Calculated properties

HSE06 run on one H atom captured in an O vacancy in a-InGaZnO_x (In:Ga:Zn = 3:1:2), mean over 3 sites with 2 In + 1 Ga + 1 Zn around the site, Fermi level at the conduction band minimum, against ½O2 and ½H2 (remark: a learned potential made the glass; not checked against measurements) finished: formation energy (charge +1) = 2.87 eV
scalar-relativistic MP2 run on isolated neutral Na–Co diatomic system, lowest-energy state found, with respect to the isolated atoms (remark: not checked against measurements) finished: interaction energy (0.15 Å apart) = 10116.9 eV, interaction energy (0.2 Å apart) = 5752.6 eV, interaction energy (0.25 Å apart) = 3625.6 eV, interaction energy (0.35 Å apart) = 1649.1 eV, interaction energy (0.4 Å apart) = 1132.4 eV, interaction energy (0.45 Å apart) = 799.5 eV
r²SCAN run on Cu (Fm-3m, #225), slip by 1/6[11-2] on (111), biaxially stretched by 2% in the plane (remark: not checked against measurements) finished: unstable stacking fault energy (relaxed only along the normal) = 204 mJ/m², fraction of the slip at the energy's maximum (relaxed only along the normal) = 0.53, greatest restoring stress (relaxed only along the normal) = 4.07 GPa, fault energy after the whole slip (relaxed only along the normal) = 57.0 mJ/m²
PBEsol on HSE06 geometries run on alpha-quartz SiO2 (P3221, #154), C–C defect pair (CSi–CSi), charge +1, spin 1/2, about C1 symmetry, nucleus: O with 2 Si at 1.61 Å, 2.61 Å from the atom with the most spin finished: isotropic ¹⁷O hyperfine coupling a = 0.78 MHz, axial ¹⁷O hyperfine coupling b (A∥ = a + 2b) = -11.7 MHz, quadrupole coupling eQVzz/h of ¹⁷O = -4.81 MHz, net spin on the atom (in its Voronoi cell) = 0.067 electrons
RPBE + defect scattering theory run on CuAl2 (I4/mcm, #140), Cr atom occupying an Al lattice site (CrAl) (remark: not checked against measurements; the functionals differ widely) finished: residual resistivity in the dilute limit (averaged over directions) = 7.50 μΩ cm per at.%
r2SCAN ΔSCF on r2SCAN+rVV10 geometries run on Ru(0001), with a quarter layer of O in hcp hollows (2×2), Ru atom (bonded to 4 O) of intact adsorbed RuO4, coverage 0.99 per nm² (remark: its lab check passed, but had no case like this; partly dissociated, with a bond stretched by over 18%; at best metastable, as a reacted form is lower; less sure for a transition metal in a compound) finished: core-level Ru 3d5/2 binding energy (from the Fermi level, calibrated to one measured line) = 281.41 eV, core-level Ru 3d5/2 binding-energy shift (relative to the substrate's own line) = 1.42 eV, initial-state part of the Ru 3d5/2 shift (relative to the substrate's own line) = 1.06 eV, final-state (screening) part of the Ru 3d5/2 shift (relative to the substrate's own line) = 0.36 eV
r2SCAN+rVV10 run on Ti5 cluster adsorbed on clean TiN(100), most stable isomer not lying flat on the surface finished: shortest Ti-Ti distance within the cluster = 2.41 Å, shortest distance to a surface N atom = 1.94 Å, net Bader charge on the cluster = 1.49 e, net Hirshfeld spin moment on the cluster = 0.0 μB, adhesion energy against the free cluster frozen in this shape (positive if bound) = 10.73 eV
PBEsol (partly with r2SCAN force constants) + T-matrix and Boltzmann transport run on ZnInGaO4 (R3m, #160), Fe in an interstitial position (Fe_i), modeled as ordered, net defect charge +3 e, 2S = 5, defects at 1 × 10²⁶ m⁻³, scattering by free carriers omitted (remark: the same calculation in r2SCAN missed its lab check on dopants that give free carriers; the defect's scattering is probably a little low; leaves out scattering by the defect's spin or reorientation; the real, disordered material conducts heat much less well) finished: mean phonon-defect scattering rate (0.5 THz) = 0.097 ns⁻¹, mean phonon-defect scattering rate (1 THz) = 1.7 ns⁻¹, mean phonon-defect scattering rate (1.5 THz) = 72 ns⁻¹, mean phonon-defect scattering rate (2 THz) = 70 ns⁻¹, mean phonon-defect scattering rate (3 THz) = 150 ns⁻¹, mean phonon-defect scattering rate (4 THz) = 140 ns⁻¹
PBE0-D3(BJ)//ωB97X-D3(BJ) run on EI fragmentation Mo(C2H4)(CO) + e⁻ → [C2H4]⁺ + Mo(CO) + 2e⁻ (gas phase) (remark: not checked against measurements; a ground state's spin is unsure) finished: thermochemical threshold energy at 0 K = 11.87 eV
detailed balance with unit sticking on optB88-vdW//rev-vdW-DF2 run on Mo(CO)6/Mo(111) adsorption system (remark: the same calculation in rev-vdW-DF2 missed its lab check on binding energies) finished: log10 of the desorption rate constant in s⁻¹ (200 °C) = -24.3, log10 of the desorption rate constant in s⁻¹ (300 °C) = -16.6, log10 of the desorption rate constant in s⁻¹ (400 °C) = -11.2
r2SCAN ΔSCF on r2SCAN+rVV10 geometries run on bare, unpassivated (-111) surface of the monoclinic polymorph of ZrO2, Cl atom (in Cl3Hf; bonded to Hf, and to Zr of the surface; Cl-Hf 2.49 Å, Cl-surface Zr 2.81 Å) of the adsorbed product of the step HfCl4 → HfCl3* + Cl*, θ = 0.75 nm⁻² (remark: not checked against measurements; the product may have lower forms) finished: core-level Cl 2p3/2 binding-energy shift (relative to Cl bonded to Hf in gaseous HfCl4) = -1.92 eV, initial-state part of the Cl 2p3/2 shift (relative to Cl bonded to Hf in gaseous HfCl4) = -0.64 eV, final-state (screening) part of the Cl 2p3/2 shift (relative to Cl bonded to Hf in gaseous HfCl4) = -1.28 eV
r²SCAN run on amorphous indium gallium oxide with an atomic In:Ga ratio of 1:2, In atom (bonded to 6 O; 3.95 Å from the defect) at interstitial H (charge -1; as H on metal; nearest metals In at 1.8 Å, Ga at 2.1 Å, Ga at 3.1 Å, Ga at 3.4 Å and Ga at 3.7 Å) (remark: not checked against measurements; a learned potential made the glass; usually not the lowest form at this charge; without the cell's charged background, about 0.2 eV higher per unit of positive charge; with the core hole its sign may differ) finished: initial-state In 1s binding-energy shift (relative to its element's mean in the defect-free film) = -0.68 eV, initial-state In 1s binding-energy shift (relative to the same atom without the defect) = -0.16 eV
rev-vdW-DF2 run on dissociation step *SiI3CH2CHCH2 → *CH2CHCH2 + *SiI3 on the (100) facet of CoSi terminated by both Co and Si (remark: this method missed its lab check; a lower path, on which other bonds change too, may exist) finished: activation barrier from the adsorbed reactant = 1.06 eV, energy of the transition state relative to the gas-phase reactant = -1.34 eV
HSE06 run on β-Si3N4, interstitial N (N_i), charge 0, spin 1/2, about Cs symmetry, nucleus: N with 1 N at 1.31 Å and 2 Si at 1.68 to 1.83 Å, part of the defect and with the most spin finished: net p spin on the atom (in its PAW sphere) = 0.292 electrons
r2SCAN-D4/SMD//B3LYP-D4 run on aqueous Si(NH2)3-NHBH2 + H3PO4 reaction (Si–N cleavage, SiBN cluster model), 3 additional explicit water molecules, 1 M etchant, associative mechanism (remark: this method missed its lab check) finished: Gibbs energy of the reactant complex relative to the separated reactants (25 °C) = -18.3 kJ/mol, Gibbs energy of the first transition state relative to the separated reactants (Si-O forms and H transfer, 25 °C) = 14.6 kJ/mol, Gibbs energy of the first intermediate relative to the separated reactants (adduct, 25 °C) = -80.2 kJ/mol, Gibbs energy of the second transition state relative to the separated reactants (H transfer, 25 °C) = 8.7 kJ/mol, Gibbs energy of the second intermediate relative to the separated reactants (adduct, 25 °C) = 11.4 kJ/mol, Gibbs energy of the third transition state relative to the separated reactants (Si-N breaks, 25 °C) = 15.0 kJ/mol
r2SCAN with HSE06 band edges run on monoclinic HfO2 (P21/c), interstitial Ru (remark: a lower state may be missing; less sure for a partly filled d or f shell; a charge may not be stable; an unsure finite-size correction; the carriers may be the host's own; the host's gap may be too narrow) finished: transition level above valence band (+5/+4) = 0.01 eV, transition level below conduction band (+5/+4) = 5.67 eV
PBEsol run on NiSi2 (Fm-3m, #225), antisite disorder, degree of long-range order η = 0.50, 1 for perfect order, 0 for a random alloy (remark: a cell changed shape, which a film might not allow; not fully relaxed) finished: density of states at the Fermi level = 0.34 states/(eV atom), energy above the perfect crystal = 0.213 eV/atom
rev-vdW-DF2 run on gaseous Cu(O2CtBu), from the crystal with space group P-1, 10 formula units per primitive cell finished: dipole moment = 1.35 D
B2GP-PLYP-D3(BJ)//ωB97X-D3(BJ) run on the gas-phase dissociative ionization e⁻ + Zn(Me-amd)2 → Zn(Me-amd)⁺ + Me-amd + 2 e⁻, Me-amd: N,N'-dimethylacetamidinato (remark: not checked against measurements) finished: thermochemical threshold energy at 0 K = 10.33 eV
scalar-relativistic CCSD(T) run on isolated neutral Ga–I diatomic system, b = 0 trajectory on the lowest electronic state found, as a function of relative translational energy (remark: not checked against measurements) finished: distance of closest approach (at 1 eV) = 1.896 Å, distance of closest approach (at 3 eV) = 1.817 Å, distance of closest approach (at 10 eV) = 1.645 Å, distance of closest approach (at 30 eV) = 1.415 Å, distance of closest approach (at 100 eV) = 1.131 Å, distance of closest approach (at 300 eV) = 0.894 Å
HSE06 ΔSCF on HSE06+D3(BJ) geometries run on amorphous SiO2 on single-layer MoS2, S atom (bonded to 1 O at 1.57 Å and 3 Mo at 2.36 to 2.38 Å; 1.6 Å from the defect's centre; 1.2 Å into the monolayer MoS2 from the interface) at an O dangling bond (backed by one Si) (charge +1; 0.3 Å into the amorphous SiO2 from the interface) in a stack (remark: atoms' shifts narrowly missed their lab check; one small model of the interface; atoms move off their sites) finished: core-level S 2p binding-energy shift (relative to the same atom without the defect) = 3.33 eV
RPBE on rescaled rev-vdW-DF2 geometries run on Zn in place of one Ta atom 2.2 Å below the Ta(110) surface (remark: the same calculation in rev-vdW-DF2 missed its lab check on pure metals) finished: substitution energy (Zn taken from solid Zn, Ta returned to solid Ta) = 0.71 eV, segregation energy (from the like site 4.6 Å deep, negative if this site is favored) = 0.31 eV
r2SCAN+rVV10 run on otherwise H-covered Si(001)-2×1, reaction Si2H6(g) → SiH3* + SiH3* (dissociative adsorption) at the two atoms of one dimer (bare Si and bare Si), 2.36 nm² cell (remark: this method missed its lab check on barriers) finished: activation barrier (from the adsorbed state) = 0.53 eV, transition-state energy (relative to the separated reactants) = 0.07 eV, reverse barrier = 2.76 eV, overall barrier (largest rise from any state to a later one) = 0.53 eV
LDA on r2SCAN+rVV10 geometries run on M-phase (P21/c) HfO2 (-111) film with 6 layers of metal ions and vacuum on both sides, bare, doped with 1 La for Hf and 1 interstitial H per 44 Å² cell, dopants in the outermost cation layer (remark: the same calculation in r2SCAN+rVV10 missed its lab check) finished: segregation energy from the film's middle (negative if favorable) = -2.700 eV per La
transition-state theory on optB88-vdW//r2SCAN+rVV10 (no better than guessing on published processes) run on bare Cu(111) vs. methylated a-SiO2 as a SiOCH model (2.8 nm⁻² Si-CH3, 1.4 nm⁻² OH), initial uptake of bis(cyclopentadienyl)ruthenium after the inhibitor (dimethylamino)trimethylsilane (100 Pa; a layer with a one-molecule gap in each cell wherever it stays, which leaves SiOCH with none), 10 Pa precursor partial pressure (remark: r2SCAN+rVV10 missed its lab check on sticking probabilities; first steps on ideal surfaces, not a film's selectivity; one patch of a glass that a learned potential made; the slab may have a lower form; this approach missed its lab check on selectivity; uptake on Cu(111) may be too high; uptake on SiOCH may be too low) finished: log10 of the uptake rate on Cu(111) over that on SiOCH (150 °C) = 11.2, log10 of the uptake rate on Cu(111) over that on SiOCH (250 °C) = 8.3, log10 of the uptake rate on Cu(111) over that on SiOCH (350 °C) = 6.5
PBE0-D3(BJ) run on the gas-phase reaction Ti(MeCp)F3 → Ti(MeCp)F2 + F finished: Ti-F distance to the leaving ligand in the reactant = 1.774 Å, total Wiberg-Mayer bond order to the leaving ligand = 0.83, relaxed force constant of the bond that breaks = 396 N/m, Bader charge on the leaving ligand in the reactant = -0.66 e, electronic dissociation energy to unrelaxed fragments = 563 kJ/mol
r2SCAN+rVV10 run on β-ZrF4(100) slab, reaction Zr* + 4 F* + pyridine(g) → Zr vacancy + ZrF4(py)(g) (py = pyridine) at a top Zr atom (originally bonded to 6 F), in-plane supercell area: 1.54 nm2 (remark: not checked against measurements) finished: overall reaction energy per atom removed = 2.32 eV
r2SCAN ΔSCF on r2SCAN+rVV10 geometries run on amorphous Al2O3 with 7.2 OH per nm², surface O atom (bonded to 3 Al; accepting an H bond from O; 3.0 Å below the adsorbate-free surface's top heavy atom) beside intact adsorbed BH3, coverage 0.90 per nm² (remark: its lab check passed, but had no case like this; one small patch, and a learned potential made the glass; the surface is metastable, as it has a lower form; a bond of the surface opens) finished: core-level O 1s binding energy (from the vacuum level of the adsorbate-free surface, calibrated to one measured line) = 535.95 eV, core-level O 1s binding-energy shift (relative to the substrate's own line) = -0.08 eV, initial-state part of the O 1s shift (relative to the substrate's own line) = -0.20 eV, final-state (screening) part of the O 1s shift (relative to the substrate's own line) = 0.12 eV
HISS run on substitutional F on the O site in amorphous In-Zn-O (In:Zn = 1:1), O site with Zn–O bonds of 1.96 and 2.22 Å and In–O bonds of 2.09 and 2.14 Å before substitution (remark: a learned potential made the glass; not checked against measurements; one site in one model; includes a lasting rearrangement of the glass) finished: transition level below conduction band (+1/-1) = -1.09 eV
r2SCAN+rVV10 run on free-standing wurtzite (P6_3mc) GaN(10-10) slab with 6 cation layers, clean slab with optimized in-plane lattice vectors, areas as cleaved (remark: not checked against measurements) finished: surface energy (mean of both faces) = 2.09 J/m2, energy relative to the bulk wurtzite (P63mc) phase = 359.4 meV per cation, magnitude of the difference between its faces' vacuum levels = 0.00 eV
r²SCAN run on 3C-SiC (F-43m), Ir on Si's site, charge +1 finished: displacement of Ir from the lattice site = 0.00 Å
LDA run on wurtzite ZnO doped with 4.17% Mg on the cation sites, zero stress, single Zn46Mg2O48 SQS, monodomain state (remark: not checked against measurements) finished: elastic constant C11 = 220 GPa, elastic constant C12 = 138 GPa, elastic constant C13 = 123 GPa, elastic constant C33 = 235 GPa, elastic constant C44 = 38 GPa